crystal	space group	case	theory	remark	result
CaSnO$_{3}$	No. 63	-	PBEsol+D3(BJ)	-	E$_{form}$ -2.47 eV per atom
Cu2Sn2AsBiSb2	C2	-	PET-MAD-S 1.6 (machine-learned potential)	-	volume per atom 28.1 Å3/atom
MgCdZn2Te4	R3m	-	MACE-MPA-0 (machine-learned potential)	-	lowest Γ-point phonon frequency excluding acoustic modes (imaginary reported as negative) 25.79 cm⁻¹
ScRhGe	No. 189	on the lattice of ScCuGe	LDA	-	calculated VBM–CBM gap 0.00 eV
Zr$_{3}$SiO$_{8}$	No. 121	-	MS0	-	calculated VBM–CBM gap 4.59 eV
ZrTiIr6	P4/mmm	-	PBEsol	-	electrical resistivity at 300 K 13.4 μΩ-cm
Mn2Ru4Al3In3	I4/mmm	-	PBEsol	doubtful: two programs disagree under PBEsol	magnetization M 0.53 μB/atom
Sc$_{2}$TeSe$_{3}$	No. 1	-1.5% biaxial strain in the (010) plane	PET-OMat-S (machine-learned potential)	-	ΔE vs. the undeformed cell 2.256 meV/atom; mean in-plane normal stress in the tension-positive convention -0.931 GPa
Be2SnGeP4	I-4	-	r2SCAN	-	electron effective mass 0.35 m₀
InAl$_{3}$P$_{4}$	No. 38	-	vdW-DF3-opt2	-	volume per atom 21.8 Å3/atom
InSb	-	+2.4% uniaxial strain along [110]	r2SCAN	-	ΔE vs. the undeformed cell 3.413 meV/atom; σ$_{uniaxial}$ (tensile > 0) 1.323 GPa
TaMoC$_{2}$	No. 160	-	SevenNet-0 (machine-learned potential)	-	E$_{form}$ -0.26 eV per atom